DFT (PBEsol) run on H-capped (001) face of silicon with 2×1 periodicity, band of the Si-H stretch of SiH2 bonded to two Si (the lower in wavenumber of 2 such; one mode per cell) at the reacting site before the step H* + H* → H2(g) (with one atom from each of two neighbouring top atoms that aren't dimerised (SiH-H and GeH-H); each site atom also has an outer H), 2.4 nm² cell (remark: not checked against measurements) finished: integrated IR absorption intensity per cell, polarised along the surface normal = 3.9 km/mol
DFT (PBEsol) run on OH-terminated α-cristobalite SiO2(101) with 4.9 single Si-OH groups per nm², band of the Si-O stretch of OH bonded to Si (mixed with the motion of the slab's own bonds; the higher in wavenumber of 2 such; one mode per cell) at the reacting site after the step O-SiH2I* + H2O → O-SiH2(OH)* + HI (earlier: SiH2I2 binds at O-H and loses I as HI), 1.6 nm² cell (remark: not checked against measurements; the product may have lower forms) finished: integrated IR absorption intensity per cell, polarised along the surface normal = 63 km/mol
DFT (PBEsol) run on AlN(10-10) slab with a single H adsorbed on every top-layer N and a single NH2 on every top-layer Al, band of the scissor of NH2 bonded to Al (6 modes per cell) at the reacting site before the step N-H* + HfCl4 → N-HfCl3* + HCl, 0.9 nm² cell (remark: not checked against measurements) finished: integrated IR absorption intensity per cell, polarised along the surface normal = 97 km/mol
r2SCAN+rVV10 run on β-Si3N4(0001) functionalized with NH2 at 6.0/nm² and NH at 6.0/nm², band of the symmetric N-H stretch of hydrogen-bonded NH2 bonded to N (one mode per cell) at the reacting site after the step N-MoF5* + N2H4 → N-MoF4(NHNH2)* + HF (earlier: MoF6 binds at N-H and loses F as HF; one surface proton had also moved), 1.5 nm² cell (remark: not checked against measurements; the product may have lower forms) finished: integrated IR absorption intensity per cell, polarised along the surface normal = 9.3 km/mol